rev-vdW-DF2 predicts that the band of the Al-C stretch of CH3 bonded to Al and Mo (mixed with the Mo-C stretch of CH3 bonded to Al and Mo; one mode per cell) at the reacting site after the step AlHMe2 → AlMe2* + H* on adsorbate-free Mo(110) (1.1 nm² surface cell) (remark: not checked against measurements; the product may have lower forms) has an absolute IR intensity A per cell (E-field perpendicular to the surface) of 2.7 km/mol.
PBE0-D3(BJ) on r2SCAN+rVV10 geometries predicts that the reaction Si-O + NH3 → Si-NH2 + H-O of one molecule with one Si-O bond in ZrSiO₄ in non-crystalline form (at a representative 1.64 Å Si–O bond, with the attacked Si coordinated by 4 O, and the leaving O by 1 Si and 2 Zr at 113° and 132° to that bond) (remark: a learned potential made the glass) has a calculated electronic gap of the cell at k = 0 before the gas molecule enters of 6.17 eV, a calculated reactant-state energy gap of the cell at the Gamma point (molecule alongside) of 6.18 eV, a calculated E_g(Γ) at the transition state of 5.33 eV and a calculated supercell band gap at Γ in the product state of 6.00 eV.
r2SCAN on HSE06 geometries predicts that a substitutional Mn atom in diamond-cubic Ge (at the measured lattice, charge -2, spin 5/2, about Td symmetry, nucleus: Mn with 4 Ge at 2.45 to 2.46 Å, part of the defect and with the most spin) (remark: not checked against measurements) has a C_Q(⁵⁵Mn) of 0.00 MHz.
RPBE on rescaled r2SCAN geometries gives a freestanding nanowire (growth direction [110], diameter 0.92 nm) of cubic Nb₃Al (Pm3̄n, no. 223) (28 atoms per unit cell, composition Al₇Nb₂₁) (remark: not checked against measurements) an energy ΔE above the bulk crystalline phase (T = 0 K) of 0.976 eV atom⁻¹ and an excess energy per unit nominal surface area at 0 K of 2.02 J m-2.
RPBE on rescaled r2SCAN geometries predicts that a Cl interstitial defect in cubic RuTi (Pm3̄m, no. 221) (ground-state configuration, Cl adjacent to 2 Ru and 4 Ti, for HCl reacting to give dissolved Cl and free H₂) (remark: not checked against measurements) has a heat of solution without zero-point correction of 6.04 eV and a solution energy with zero-point vibrational energy (ZPVE) evaluated at the r2SCAN level of 6.07 eV.
RPBE//rev-vdW-DF2 gives the reaction cyclo[CH2CH2CH2CH2CH2CH2CH2CH]* → cyclo[CH2CH2CH2CH2CH2CH2CHCH]* + H* on Pt(111) (remark: not checked against measurements) a ΔE_r (each adsorbed species calculated separately) of -0.31 eV.
r2SCAN ΔSCF on r2SCAN+rVV10 geometries gives a surface Al atom (bonded to F and 3 N; 1.7 Å below the adsorbate-free surface's top heavy atom; one of 2 alike) beside intact adsorbed MoO2Cl2 on AlN (0001) face with adsorbed fluorine (F/top-layer Al atomic ratio = 0.75) (surface coverage 1.00 nm⁻²) (remark: its lab check passed, but had no case like this; the slab has an unscreened polarization field; a bond of the surface opens) an Al 2p3/2 core-level shift from the substrate line (final-state part only) of 0.41 eV.
HSE06 predicts that H interstitial in amorphous In-Si-O (In:Si = 5:1) (model 5 (155 atoms/cell), Fermi level at E_C, reservoir ½H₂) (remark: a learned potential made the glass; the activation energy is too high, to judge by measurements on In-Ga-Zn oxides) has a combined formation (lowest) and long-range migration energy, E_f + E_b, in the +1 charge state of 0.06 eV.
RPBE on r2SCAN geometries gives diffusion of interstitial Sn in orthorhombic MoN (Pnma, no. 62) (lattice constants b < c < a) (remark: not checked against measurements; the perfect host can distort, which makes this less sure) an E_m along [010] of 2.70 eV, a migration barrier in all three dimensions of 3.24 eV and a highest saddle-point energy along the Sn diffusion path relative to bulk Sn of 13.25 eV.
transition-state theory on r2SCAN+rVV10 gives a single Zn adatom at a triangular-microfacet step edge (B step) on the (111) face of Ag (remark: this method missed its lab check on barriers; only a scale, as the barrier is under 3 kT) a single-path rate of terrace migration by hopping at 25 °C of 1.2e+11 s⁻¹, a single-path rate of terrace migration by hopping at 100 °C of 2e+11 s⁻¹, a single-path rate of terrace migration by hopping at 250 °C of 3.6e+11 s⁻¹ and a single-path rate of terrace migration by hopping at 400 °C of 5e+11 s⁻¹.
HSE06 gives a Sn dopant on a S site in triclinic ordered GeSe₀.₇₅S₀.₂₅ (P1̄, no. 2) (chemically ordered alloy) (remark: a lower state may be missing; a charge may not be stable) a (0/−) thermodynamic transition level above the valence band edge of 0.80 eV, a (0/−) thermodynamic transition level below the conduction band edge of 0.67 eV, a (−/2−) thermodynamic transition level above the valence band edge of 0.85 eV and a (−/2−) thermodynamic transition level below the conduction band edge of 0.62 eV.
r2SCAN gives a Cd dopant on an Al site in hexagonal V₂AlC (P6₃/mmc, no. 194) (remark: not checked against measurements) a Cd impurity formation energy, referenced to bulk Cd and bulk Al of 1.30 eV.
ωB97M-V//ωB97X-D3(BJ) predicts that the gas-phase dissociation MnCp(CO)2(NCMe)⁺ → Mn(CO)2(NCMe) + Cp⁺ (NCMe: acetonitrile) (remark: not checked against measurements; the double hybrid and the other functionals disagree; spin-contaminated) has a 0 K dissociation energy of 6.15 eV.
HSE06+rVV10 on r2SCAN+rVV10 geometries gives Li on free-standing pristine 1L 1H-WSe₂ under +2% biaxial strain (tensile) (remark: the same calculation in r2SCAN+rVV10 missed its lab check) an E_bind at the most favourable binding site, free-atom reference, positive when bound of 1.51 eV and an energy at the top of the pass-through barrier, relative to the atom far from the sheet of 0.99 eV.
r2SCAN gives monoclinic HfO₂ (1̄11) twin boundary, Al on Hf site (Hf-site substitutional, d = 0.6 Å from the boundary plane, q = -1, 1 solute per 1.32 nm² of boundary area) (remark: not checked against measurements; no finite-size charge correction; the two grains differ in potential) a solute segregation energy, referenced to a substitutional site in bulk HfO₂ (negative values favour segregation) of 0.00 eV.
rev-vdW-DF2 predicts that the band of the Si-O stretch of OH bonded to Si (mixed with the motion of the slab's own bonds; the 2nd highest in wavenumber of 3 such; 2 modes per cell) at the reacting site after the step O-H* + HfCl4 → O-HfCl3* + HCl on amorphous SiO2 with 4.1 OH per nm² (1.5 nm² cell) (remark: such values missed their lab check in r2SCAN+rVV10; one small patch, and a learned potential made the glass; the product may have lower forms) has an intensity-weighted mean harmonic frequency of 944 cm^-1.
r2SCAN-D4//ωB97X-D3(BJ) predicts that the gas-phase ion-pair formation e⁻ + Hf(SiH3)(NMe2)3 → Hf(SiH3)(NMe2)2⁺ + NMe2⁻ + e⁻ (remark: not checked against measurements) has a 0 K thermochemical threshold energy of 9.49 eV.
HSE06 ΔSCF on r2SCAN+rVV10 geometries gives a surface Si atom (bonded to 3 Si, and to Co of the adsorbate; level with the adsorbate-free surface's top heavy atom) beside the adsorbed product of the step Si-H* + CoCp(CO)2 → Si-Co(CO)2* + CpH on 2×1-reconstructed Si(100) slab with both atoms of every dimer singly H-terminated (surface coverage 0.85 nm⁻²) (remark: its lab check passed, but had no case like this; the product may have lower forms) an E_B(Si 2p3/2) (adsorbate-free surface E_vac = 0, calibrated to one experimental line) of 104.10 eV and a Si 2p3/2 binding energy shift relative to the substrate peak of 0.19 eV.
HSE06 ΔSCF on r2SCAN+rVV10 geometries predicts that a surface O atom (bonded to 2 H and Al; donating an H bond to O; 0.1 Å below the adsorbate-free surface's top heavy atom) beside reacted HBr (split into Br (on Al) and H (on O)) on hydroxylated α-Al2O3(0001), with 5.1 terminal OH and 5.1 bridging OH per nm² (coverage 0.73 per nm²) (remark: its lab check passed, but had no case like this; other products may be lower) has an E_B(O 1s) (adsorbate-free surface E_vac = 0, calibrated to one experimental line) of 539.70 eV and an O 1s binding energy shift relative to the substrate peak of 3.22 eV.
ωB97M-V/SMD//B3LYP-D4 predicts that the aqueous oxidation of the Si-Sb bond of SiH2(OH)-SbH2 (a cluster model of antimony-doped silicon) by H2O2 with HCl (multi-step oxidation pathway, 3 extra explicit waters, 1 mol L⁻¹ pre-associated etchant) (remark: this method missed its lab check; probably too high, as this functional overestimates saddles with a long O-O bond) has a ΔE‡_elec(gas) contribution to ΔG‡ (25 °C) of 70.5 kJ mol⁻¹, an implicit solvation contribution to the free energy barrier at 25 °C of -18.9 kJ mol⁻¹, a ΔZPE‡ at 25 °C of -4.7 kJ mol⁻¹, a thermal enthalpy contribution to the Gibbs free energy of activation at 25 °C of 1.5 kJ mol⁻¹ and an entropic component of the activation free energy (−TΔS, 25 °C) of 47.3 kJ mol⁻¹.
r2SCAN+rVV10 predicts that the etch step *Ga + *NH2 + HF(g) → *Ga-F + NH3(g) (HF turning NH2 into NH3; once the site has reacted with 1 HF) on GaN(10-10), with one NH2 on each top Ga and one H on each top N (0.99 nm² cell) (remark: the saddle covers only a later part of the step; the saddle may be that of another motion) has a zero-point correction to the activation barrier (from the start of the path) of -0.07 eV and a zero-point correction to the barrier measured from the separated reactants of 0.03 eV.
r2SCAN predicts that a Sb dopant on a Ti site in tetragonal TiAlN₂ (I4₁/amd, no. 141) (chemically ordered alloy) has a net Bader charge of antimony of 2.63 e, a local magnetic moment on Sb of 0.01 μB, a trace of the relaxation volume tensor of 6.6 Å3 and a shortest Sb-N interatomic distance of 2.05 angstrom.
HSE06 gives Ge on Si's site next to a vacancy of Si in 4H-SiC (P63mc) (on the hexagonal site of Si and the hexagonal site of Si, net spin 2 μB at charge 0 and 3 μB at charge -1, in a metastable form at charge 0) (remark: the same atoms are lower as another defect; may be a broken-symmetry spin state; the pair isn't bound at some charges) a mass-weighted displacement ΔQ between charge states 0 and -1 of 0.67 amu^½ Å and a maximum displacement of any atom between the q = 0 and q = -1 geometries of 0.06 angstrom.
r2SCAN+rVV10 with HSE06 band edges predicts that a La dopant on an Al site in tetragonal ordered AlSb₀.₅As₀.₅ (P4̄m2, no. 115) (ordered alloy, chemical potentials referenced to the elemental phases) (remark: not converged with the cell's size; not checked against measurements) has a formation energy for E_F in the middle of the band gap of -0.21 eV and a lowest-formation-energy charge state at midgap of 0.00 e.